DFT results

| formula | symmetry | system | method | remark | result | measured |
|---|---|---|---|---|---|---|
| zinc-blende AlP | - | uniaxial [110] strain of +1.6% | DFT-PBEsol | - | mean atomic volume 20.6 Å^3/atom | - |
| rutile SnO2 | P42/mnm | - | DFT-PBEsol | - | computed minimum direct band gap 0.585 eV | band gap 3.6 eV (tetragonal) |
| CoNi2Si6 | P-3m1 | +0.75% biaxial strain in the (0001) plane | revPBE | - | mean atomic volume 13.6 Å^3/atom | - |
| YScAl2O6 | P-3m1, #164 | ε_biax = +0.5% in the (10-10) plane | DFT-PBE | - | mean atomic volume 11.4 Å^3/atom | - |
| CrF2 | P21/c, #14 | ε_biax = -1.2% in the (100) plane | PBE+D3(BJ) | - | largest atomic spin magnetic moment 3.049 μ_B; elastic strain energy 0.984 meV atom⁻¹; direction-averaged in-plane stress σip (positive for tension) -0.918 GPa | unstrained CrF2 (distorted rutile, P21/c): ordered moment 3.96 μB (for Cr) |
| Sn4GeSe10 | P-3m1, #164 | - | r2SCAN+rVV10 | doubtful: the gap is so narrow that the bands may be inverted | effective mass of electrons 0.43 m₀ | - |
| SnZn2SeTe2 | P-3m1, #164 | - | PET-OMat-S (machine-learned potential) | - | ΔHf -0.26 eV/atom | - |
| NaNbO3 | Pm-3m | - | HSE06@PBE | - | computed bandgap energy 3.53 eV | band gap 3.29 eV (cubic perovskite) |